First-principles data

Formula, Space group, System, Theory, Remark, Result
"gaseous 1,2,4,5-C6H2F4", -, "name: 1,2,4,5-tetrafluorobenzene", binary-encounter-Bethe (BEB) theory on G0W0 levels//ωB97X-D3(BJ), this method missed its lab check, peak total electron-impact ionization cross section 15.3 Å²
polar orthorhombic (Pca21) ZrO2 with Sc on 6.25% of the cation sites and H on 3.12% of the anion sites, -, "stress-free, one quasi-random Zr30Sc2O62H2 cell, single domain, axis 1 the long one and 3 along the polarization as counted from fluorite", PBEsol, not checked against measurements, elastic constant C11 357 GPa; elastic constant C22 364 GPa; elastic constant C33 361 GPa; elastic constant C23 124 GPa; elastic constant C13 110 GPa; elastic constant C12 141 GPa
bare (111)-oriented Ir, -, "band of the rock of CH3 bonded to N (the 4th highest in wavenumber of 4 such; 5 modes per cell) at the reacting site after the step Hf(NMe2)4 → Hf(NMe2)3* + NMe2*, 1.0 nm² surface cell", r²SCAN+rVV10, such values missed their lab check in r2SCAN+rVV10; the product may have lower forms, harmonic wavenumber (intensity-weighted mean) 1077 cm-1; harmonic wavenumber with D in place of H 827 cm-1
"bare tetragonal SrTiO3(001), SrO-ended", -, "ordered monolayer of the sulfonic acid C12H26O3S (R-SO3H → RSO3* + H*, R = dodecyl, H* on a surface anion), 3.3 molecules per nm², 1 per cell", BEEF-vdW on rev-vdW-DF2 geometries, this kind of calculation missed its lab check; such changes were mostly too negative, "change in work function on coating (the step in the vacuum level, with no band bending) 1.28 eV"
gas-phase protonolysis TS for RhCl3 + (CH3)2NNH2 → Rh(CH3N(CH3)NH)Cl2 + HCl, -, singlet pathway, ωB97X-D3(BJ), -, H-Cl distance (forming bond) 1.43 Å; H-Cl Mayer bond order (forming bond) 0.70
"oxalic acid etching of the Zn-O bond of the Zn(OH)(H2O)2-OGa(OH)2(H2O) cluster (model of an In, Ga, Zn or Sn oxide, e.g. IGZO or ITO) in water", -, "extra explicit waters: 3, etchant: 1 M, path: new group binds to the metal first", ωB97M-V/SMD//B3LYP-D4, "this method missed its lab check; the metal has fewer neighbors than in many solids, so may react far more easily than its film; the metal may hold too few waters; ωB97M-V's barriers on metals are below measured ones; forms with a further bridge, which can be much lower, were left out", "Gibbs energy barrier at 25 °C (largest rise from the reactants or any minimum reached first) 30.9 kJ/mol; log10 of the Eyring rate per bond in s⁻¹ (25 °C, 1 mol/L of etchant) 7.4"
non-crystalline Nb2O5, -, "one Kr atom, lowest-energy interstitial site of one cell, centre 2.72 Å from the nearest pristine host atom, shortest contact with the host Kr···O 2.92 Å, static configuration", r²SCAN+rVV10, a learned potential made the glass, Bader charge of Kr 0.03 e; largest displacement of an atom of the glass 0.25 Å; strain energy of the glass 0.14 eV
zinc-blende CdS, F-43m, substitutional vanadium on the Cd site, r2SCAN, -, "distance from the V atom to its nearest neighbour, S (charge +2) 2.25 Å; displacement of the V atom from the lattice site (charge +2) 0.02 Å; distance from the V atom to its nearest neighbour, S (charge 0) 2.42 Å; displacement of the V atom from the lattice site (charge 0) 0.10 Å"